DFT results

hexagonal NbB2, Mo replacing Nb (MoNb), 1 of 8 replaced; vdW-DF-C09; density of electronic states g(E) within roughly 0.4 eV on either side of the Fermi level 0.336 states/eV per atom
B2 LiMg in Pm-3m; r²SCAN; density of electronic states g(E) within roughly 0.4 eV on either side of the Fermi level 0.384 states/eV per atom
Hf2Au in I4/mmm, under -0.75% of biaxial strain in the (001) plane; AM05; density of electronic states g(E) within roughly 0.4 eV on either side of the Fermi level 0.478 states/eV per atom
Ti3C2Ge MAX phase, Sn replacing Ge (SnGe), 16.7% Sn doping; LAK; density of electronic states g(E) within roughly 0.4 eV on either side of the Fermi level 0.308 states/eV per atom
Au2In3Sb in R3m, No. 160, Ag replacing Au (AgAu) (next to 5 In and 3 Sb), 1 of 8 replaced; GGA-PBE; density of electronic states g(E) within roughly 0.4 eV on either side of the Fermi level 0.364 states/eV per atom
Mn3Pd3SiGe2 in P-62m, No. 189; WC; density of electronic states g(E) within roughly 0.4 eV on either side of the Fermi level 0.440 states/eV per atom; spin polarisation in the vicinity of the Fermi level -55.96 %; largest local spin magnetic moment μ_spin 3.236 μB
InLiO in P4/mmm, No. 123; WC; density of electronic states g(E) within roughly 0.4 eV on either side of the Fermi level 0.164 states/eV per atom
ScNbSi2 in Pmc21, neutral Si interstitial, 32-atom cell; vdW-DF-cx; density of electronic states g(E) within roughly 0.4 eV on either side of the Fermi level 0.383 states/eV per atom
ZrSn3AsTe7 in Cm, No. 8, well-separated dopants; GGA-PBEsol; density of electronic states g(E) within roughly 0.4 eV on either side of the Fermi level 0.581 states/eV per atom
LaRu3GeSi in P-6c2, No. 188; LDA; density of electronic states g(E) within roughly 0.4 eV on either side of the Fermi level 0.825 states/eV per atom
TiTaMo2Si8 in C222, No. 21; optB88-vdW; density of electronic states g(E) within roughly 0.4 eV on either side of the Fermi level 0.367 states/eV per atom
TaWC2 in Pmm2, No. 25; rSCAN; density of electronic states g(E) within roughly 0.4 eV on either side of the Fermi level 0.524 states/eV per atom
WMoCuAl5 in P4/mmm, No. 123, Ge replacing Al (GeAl) (next to 6 Al, 2 Cu, 2 Mo and 2 W), 20% Ge doping; GGA-PBE (remark: doubtful); density of electronic states g(E) within roughly 0.4 eV on either side of the Fermi level 0.388 states/eV per atom
TaPbS2 in P6_3/mmc, No. 194, O replacing S (OS), 25% O doping; GGA-PBEsol; density of electronic states g(E) within roughly 0.4 eV on either side of the Fermi level 0.311 states/eV per atom
Nb, substitutional Mo impurity (MoNb), 1 of 32 replaced; GGA-PBE; density of electronic states g(E) within roughly 0.4 eV on either side of the Fermi level 1.355 states/eV per atom
rock-salt TiN in Fm-3m, neutral Ti vacancy, 32-atom cell; r²SCAN; density of electronic states g(E) within roughly 0.4 eV on either side of the Fermi level 0.400 states/eV per atom
LaB2C2 in P4/mbm, No. 127, P replacing C (PC), 12.5% P doping; GGA-PBE; density of electronic states g(E) within roughly 0.4 eV on either side of the Fermi level 0.220 states/eV per atom
ZrTiNbN3 in Imm2, No. 44, neutral vacancy on the N sublattice (VN) (site 1 of 3), supercell size: 30 atoms; GGA-PBEsol; density of electronic states g(E) within roughly 0.4 eV on either side of the Fermi level 0.412 states/eV per atom
TaSe2 in P6_3/mmc, No. 194, neutral O in an interstitial position (O_i), supercell size: 24 atoms; SCAN; density of electronic states g(E) within roughly 0.4 eV on either side of the Fermi level 0.446 states/eV per atom
BaPtSi3 in I4mm, No. 107, Sr replacing Ba (SrBa), 1 of 5 replaced; revPBE; density of electronic states g(E) within roughly 0.4 eV on either side of the Fermi level 0.320 states/eV per atom
NbWSSe3 in P3m1, No. 156, neutral vacancy on the Se sublattice (VSe) (site 1 of 3), supercell size: 24 atoms; GGA-PBEsol (remark: doubtful); density of electronic states g(E) within roughly 0.4 eV on either side of the Fermi level 0.452 states/eV per atom
LiPt7 in Fm-3m, No. 225; r²SCAN; density of electronic states g(E) within roughly 0.4 eV on either side of the Fermi level 0.952 states/eV per atom
AuZnP3 in C2/m; GGA-PBE; density of electronic states g(E) within roughly 0.4 eV on either side of the Fermi level 0.260 states/eV per atom
NbGe2 in P3_212, No. 153, neutral Ge-on-Nb antisite (GeNb), supercell size: 27 atoms; r²SCAN (remark: doubtful: the average over energy may be far from the value at the Fermi level itself, and can even change the other way); density of electronic states g(E) within roughly 0.4 eV on either side of the Fermi level 0.350 states/eV per atom
TiNbC2 in R-3m, No. 166, Ta replacing Nb (TaNb), 1 of 7 replaced; rSCAN; density of electronic states g(E) within roughly 0.4 eV on either side of the Fermi level 0.297 states/eV per atom
Hf5Co4Ni in P4/mmm, No. 123, Sc replacing Hf (ScHf) (site 3 of 3), 20% Sc doping; GGA-PBEsol (remark: doubtful); density of electronic states g(E) within roughly 0.4 eV on either side of the Fermi level 0.920 states/eV per atom; total magnetization of the cell 0.000 μB; largest local spin magnetic moment μ_spin 0.000 μB
TaNbCN in R3m, No. 160, Sb replacing Nb (SbNb), 1 of 7 replaced; GGA-PBEsol; density of electronic states g(E) within roughly 0.4 eV on either side of the Fermi level 0.307 states/eV per atom
WP2 in C2/m, No. 12; optB88-vdW; density of electronic states g(E) within roughly 0.4 eV on either side of the Fermi level 0.328 states/eV per atom
SrHfPt2Bi2 in R3m; r2SCAN+rVV10; density of electronic states g(E) within roughly 0.4 eV on either side of the Fermi level 0.195 states/eV per atom
Y3Au2 in P4/mbm, No. 127, neutral vacancy on the Y sublattice (VY) (14-fold site), supercell size: 30 atoms; r²SCAN; density of electronic states g(E) within roughly 0.4 eV on either side of the Fermi level 0.963 states/eV per atom
NaBiH6 in R-3, Sn substituting for Bi, 1 in 4; GGA-PBEsol; density of electronic states g(E) within roughly 0.4 eV on either side of the Fermi level 0.173 states/eV per atom
Li3TlTe3 in Pm-3m, No. 221; optB88-vdW; density of electronic states g(E) within roughly 0.4 eV on either side of the Fermi level 0.398 states/eV per atom